Relaxed structures from a DFT study of interstitial Ar in Al8SbAs7 (F-43m)

They can include metastable forms and reference structures, such as a clean host or a free molecule. Learned potentials proposed many of the starting structures, and made any amorphous part.

A periodic cell (Al32ArAs28Sb4), relaxed in r2SCAN with forces of up to 0.12 eV/Å left:
65
Lattice="0 11.485 0 -11.485 0 0 0 0 11.485" pbc="T T T"
Al -4.383 1.335 1.337
Al -1.333 4.378 1.333
Al -10.025 7.178 1.424
Al -7.182 10.019 1.424
Al -9.94 1.469 1.472
Al -7.265 4.243 1.473
Al -4.249 7.264 1.471
Al -1.48 9.939 1.476
Ar -2.857 2.878 2.847
As -11.377 2.856 2.86
As -5.822 2.859 2.858
As -8.602 5.755 2.858
As -2.858 5.832 2.854
As -11.448 8.602 2.858
As -5.759 8.599 2.859
As -8.6 11.446 2.859
As -2.867 11.378 2.865
Al -7.26 1.472 4.244
Al -9.939 4.241 4.245
Al -1.474 7.264 4.246
Al -4.25 9.935 4.248
Al -7.183 7.177 4.297
Al -10.023 10.021 4.295
Al -1.342 1.336 4.381
Al -4.377 4.381 4.375
Sb -11.483 5.718 5.718
As -8.604 8.6 5.733
Sb -5.723 11.478 5.72
As -8.6 2.856 5.754
As -2.863 2.859 5.82
As -5.787 5.781 5.784
As -2.862 8.598 5.757
As -11.419 11.415 5.785
Al -10.023 1.419 7.179
Al -7.182 4.29 7.18
Al -9.989 7.212 7.215
Al -4.299 7.176 7.181
Al -7.22 9.982 7.218
Al -1.426 10.018 7.179
Al -4.248 1.471 7.258
Al -1.475 4.243 7.261
As -11.446 2.856 8.596
As -5.757 2.857 8.599
As -8.601 5.733 8.599
As -2.861 5.754 8.599
As -11.471 8.597 8.599
As -5.735 8.598 8.601
As -2.861 11.444 8.595
As -8.606 11.464 8.602
Al -1.473 1.467 9.934
Al -4.245 4.239 9.937
Al -7.183 1.419 10.02
Al -10.022 4.29 10.019
Al -7.216 7.211 9.988
Al -1.427 7.177 10.022
Al -9.989 9.978 9.988
Al -4.298 10.021 10.019
As -8.601 2.857 11.445
As -2.857 2.853 11.373
As -11.413 5.787 11.411
As -2.861 8.602 11.444
As -5.789 11.414 11.415
Sb -5.719 5.715 11.481
As -8.6 8.596 11.469
Sb 0 11.477 11.482

A periodic cell (Al64ArAs56Sb8), relaxed in r2SCAN:
129
Lattice="-11.485 0 11.485 0 11.485 11.485 -11.485 11.485 0" pbc="T T T"
As -2.871 2.872 0.005
As -8.613 8.615 0.001
As -2.87 0.005 2.87
As -5.737 2.872 2.87
As -0.004 2.872 2.871
As -2.871 5.737 2.871
As -8.6 5.758 2.87
As -11.468 8.627 2.869
As -5.757 8.602 2.871
As -8.625 11.471 2.87
Al -4.312 4.313 4.311
Al -7.175 7.177 4.314
Al -10.052 10.055 4.313
Al -12.915 12.917 4.311
Sb -5.74 0.003 5.739
As -2.87 2.872 5.737
As -5.743 5.743 5.743
As -8.614 8.614 5.738
As -11.484 11.485 5.742
As -8.601 2.872 5.757
As -14.356 8.627 5.757
As -2.871 8.603 5.757
As -8.625 14.358 5.757
Al -7.175 4.316 7.175
Al -9.994 7.235 7.234
Al -4.314 7.177 7.174
Al -7.235 9.994 7.235
Al -12.913 10.054 7.174
Al -10.052 12.915 7.174
Al -15.733 12.98 7.235
Al -12.977 15.736 7.234
As -8.613 0.002 8.613
As -11.47 2.873 8.625
As -5.757 2.871 8.601
As -8.614 5.739 8.614
As -14.357 5.758 8.625
As -2.87 5.758 8.6
As -17.226 8.615 8.613
As -11.489 8.614 8.614
As -5.739 8.614 8.614
As -0.001 8.615 8.613
As -14.356 11.47 8.601
As -8.613 11.49 8.613
As -2.871 11.471 8.624
As -11.469 14.357 8.601
As -5.757 14.358 8.625
As -8.613 17.227 8.613
Al -12.967 12.97 9.949
Al -7.234 7.235 9.994
Al -15.788 10.039 10.037
Al -9.993 9.994 9.993
Al -18.675 12.927 10.037
Al -15.744 15.746 9.951
Al -10.036 15.791 10.036
Al -12.924 18.677 10.036
Al -10.053 4.316 10.052
Al -12.914 7.177 10.052
Al -4.314 10.055 10.051
Al -7.175 12.915 10.052
As -17.279 11.434 11.432
As -14.355 14.357 11.378
As -11.432 17.28 11.432
Sb -11.486 0.005 11.484
As -8.625 2.873 11.469
Sb -17.225 5.743 11.486
As -11.485 5.743 11.485
As -14.357 8.603 11.471
As -8.614 8.614 11.489
As -2.87 8.627 11.468
Sb -11.488 11.489 11.488
As -5.743 11.485 11.484
As -8.601 14.357 11.469
Sb -17.221 17.224 11.49
Al -15.875 12.839 12.836
Al -12.836 15.876 12.836
Al -12.916 4.313 12.915
Al -10.053 7.177 12.913
Al -18.675 10.039 12.924
Al -7.175 10.054 12.913
Al -4.312 12.917 12.915
Al -10.036 18.677 12.923
Al -15.733 7.237 12.979
Al -12.968 9.955 12.968
Al -21.477 12.981 12.978
Al -9.95 12.97 12.967
Al -18.759 15.747 12.968
Al -7.234 15.736 12.977
Al -15.743 18.764 12.967
Al -12.977 21.48 12.976
As -8.626 5.758 14.356
As -11.471 8.603 14.356
As -5.757 8.627 14.356
As -14.357 11.383 14.357
As -8.601 11.47 14.356
As -17.33 14.357 14.356
Ar -14.355 14.364 14.352
As -11.38 14.357 14.355
As -14.355 17.334 14.354
Al -12.98 7.237 15.733
Al -15.745 9.954 15.745
Al -18.761 12.97 15.743
Al -7.235 12.98 15.733
Al -21.477 15.735 15.733
Al -9.952 15.747 15.743
Al -12.968 18.764 15.742
Al -15.733 21.479 15.732
Al -10.038 10.04 15.787
Al -18.675 18.677 15.787
Al -12.838 12.839 15.875
Al -15.874 15.878 15.874
Sb -11.487 5.743 17.224
As -8.613 8.615 17.225
Sb -17.225 11.49 17.224
Sb -11.49 17.225 17.222
As -11.433 11.434 17.279
As -14.357 14.357 17.33
As -17.279 17.281 17.278
Al -12.924 10.039 18.674
Al -10.038 12.927 18.674
Al -18.675 15.791 18.674
Al -21.478 18.721 18.718
Al -15.788 18.677 18.674
Al -18.718 21.481 18.717
Al -15.745 12.97 18.76
Al -12.968 15.747 18.759
Al -12.979 12.981 21.475
Al -15.734 15.736 21.477
Al -18.719 18.721 21.477
Al -21.478 21.48 21.478

A periodic cell (Al32ArAs28Sb4), relaxed in r2SCAN:
65
Lattice="0 11.485 0 -11.485 0 0 0 0 11.485" pbc="T T T"
As -8.592 2.846 0.007
As -11.463 5.717 0.035
Sb -5.724 5.715 0.024
As -2.855 8.58 0.007
As -5.716 11.459 0.033
As -2.896 2.891 0.066
As -8.545 8.54 0.066
Sb -11.468 11.453 0.142
Al -4.305 1.402 1.461
Al -9.948 1.485 1.543
Al -7.218 4.217 1.508
Al -1.408 4.299 1.458
Al -10.034 7.131 1.461
Al -4.23 7.206 1.509
Al -1.499 9.935 1.544
Al -7.137 10.029 1.457
As -5.713 2.85 2.886
As -11.464 2.87 2.88
As -8.586 5.722 2.885
As -2.857 5.705 2.885
As -11.461 8.56 2.884
As -5.73 8.581 2.883
As -8.566 11.453 2.882
As -2.875 11.46 2.882
Al -7.193 1.462 4.25
Al -9.975 4.244 4.25
Al -1.472 7.184 4.249
Al -4.253 9.968 4.248
Al -1.425 1.418 4.274
Al -4.288 4.279 4.332
Al -7.157 7.149 4.33
Al -10.02 10.011 4.279
As -11.463 11.461 5.613
As -8.536 2.901 5.707
Sb -11.467 5.715 5.749
As -2.906 8.533 5.707
As -2.848 2.84 5.752
As -5.72 5.717 5.752
As -8.595 8.587 5.753
Sb -5.723 11.458 5.75
Al -9.947 1.487 7.099
Al -1.487 9.945 7.092
Al -4.255 1.476 7.246
Al -1.487 4.248 7.246
Al -7.133 4.301 7.194
Al -4.307 7.129 7.194
Al -9.96 7.18 7.247
Al -7.186 9.949 7.246
As -11.46 2.948 8.64
As -5.723 2.862 8.629
As -8.574 5.71 8.627
As -2.868 5.721 8.629
As -11.469 8.489 8.642
As -5.714 8.569 8.629
Ar -11.451 11.46 8.564
As -8.482 11.465 8.64
As -2.945 11.452 8.637
Al -4.243 4.238 10.006
Al -7.201 7.194 10.004
Al -7.114 1.414 10.084
Al -1.531 1.524 10.098
Al -10.025 4.319 10.081
Al -1.421 7.112 10.082
Al -9.911 9.908 10.098
Al -4.321 10.016 10.08

A periodic cell (Al32ArAs28Sb4), relaxed in HSE06:
65
Lattice="0 11.485 0 -11.485 0 0 0 0 11.485" pbc="T T T"
Al -4.379 1.339 1.338
Al -1.342 4.372 1.339
Al -10.028 7.175 1.423
Al -7.181 10.021 1.422
Al -9.941 1.466 1.469
Al -7.266 4.243 1.471
Al -4.25 7.263 1.47
Al -1.474 9.94 1.472
As -11.372 2.855 2.857
As -5.829 2.856 2.857
Ar -2.857 2.867 2.851
As -8.603 5.755 2.858
As -2.859 5.834 2.858
As -11.446 8.602 2.857
As -5.758 8.601 2.858
As -8.601 11.443 2.856
As -2.86 11.379 2.857
Al -7.263 1.468 4.245
Al -9.941 4.241 4.247
Al -1.472 7.263 4.247
Al -4.248 9.942 4.246
Al -7.181 7.176 4.294
Al -10.025 10.022 4.295
Al -1.341 1.339 4.377
Al -4.377 4.375 4.373
Sb -11.478 5.723 5.725
As -8.603 8.598 5.727
Sb -5.73 11.475 5.727
As -8.601 2.856 5.757
As -2.86 2.857 5.824
As -5.781 5.78 5.779
As -2.861 8.601 5.755
As -11.423 11.418 5.78
Al -10.027 1.418 7.178
Al -7.179 4.292 7.177
Al -9.984 7.218 7.221
Al -4.297 7.176 7.179
Al -7.226 9.978 7.222
Al -1.425 10.02 7.178
Al -4.248 1.468 7.259
Al -1.473 4.243 7.262
As -11.445 2.857 8.599
As -5.759 2.854 8.599
As -8.602 5.726 8.6
As -2.86 5.755 8.601
As -11.475 8.598 8.601
As -5.731 8.599 8.6
As -2.86 11.444 8.598
As -8.603 11.472 8.602
Al -1.47 1.465 9.936
Al -4.25 4.241 9.938
Al -7.181 1.418 10.025
Al -10.027 4.292 10.024
Al -7.224 7.218 9.981
Al -1.426 7.176 10.025
Al -9.984 9.978 9.982
Al -4.297 10.021 10.022
As -8.603 2.857 11.444
As -2.858 2.854 11.366
As -11.423 5.779 11.42
As -2.86 8.602 11.445
As -5.781 11.418 11.42
Sb -5.727 5.723 11.476
As -8.603 8.598 11.473
Sb -11.478 11.474 11.476

A periodic cell (Al32ArAs28Sb4), relaxed in DD-RSH-CAM:
65
Lattice="0 11.485 0 -11.485 0 0 0 0 11.485" pbc="T T T"
Al -4.378 1.34 1.339
Al -1.343 4.371 1.34
Al -10.028 7.175 1.423
Al -7.181 10.021 1.422
Al -9.941 1.466 1.47
Al -7.265 4.243 1.471
Al -4.249 7.262 1.47
Al -1.474 9.941 1.472
As -11.372 2.855 2.856
As -5.828 2.856 2.857
Ar -2.857 2.867 2.851
As -8.603 5.755 2.858
As -2.859 5.833 2.858
As -11.446 8.602 2.857
As -5.758 8.602 2.858
As -8.601 11.444 2.856
As -2.86 11.38 2.857
Al -7.263 1.468 4.245
Al -9.941 4.241 4.247
Al -1.472 7.263 4.247
Al -4.248 9.942 4.245
Al -7.181 7.175 4.295
Al -10.026 10.022 4.295
Al -1.342 1.339 4.376
Al -4.376 4.375 4.373
Sb -11.479 5.723 5.724
As -8.603 8.599 5.727
Sb -5.729 11.475 5.726
As -8.601 2.856 5.757
As -2.86 2.857 5.823
As -5.781 5.779 5.778
As -2.861 8.601 5.755
As -11.424 11.419 5.779
Al -10.027 1.418 7.178
Al -7.179 4.292 7.177
Al -9.984 7.218 7.221
Al -4.297 7.175 7.178
Al -7.225 9.978 7.222
Al -1.425 10.021 7.178
Al -4.248 1.469 7.259
Al -1.473 4.243 7.262
As -11.445 2.857 8.599
As -5.759 2.854 8.598
As -8.602 5.726 8.6
As -2.86 5.755 8.6
As -11.475 8.598 8.601
As -5.731 8.599 8.6
As -2.86 11.444 8.598
As -8.603 11.472 8.602
Al -1.47 1.465 9.936
Al -4.249 4.241 9.938
Al -7.181 1.418 10.025
Al -10.027 4.292 10.024
Al -7.223 7.217 9.982
Al -1.426 7.176 10.026
Al -9.985 9.978 9.982
Al -4.297 10.021 10.023
As -8.603 2.857 11.444
As -2.858 2.854 11.367
As -11.424 5.779 11.42
As -2.86 8.602 11.445
As -5.781 11.419 11.421
Sb -5.726 5.722 11.476
As -8.603 8.598 11.472
Sb -11.478 11.475 11.476
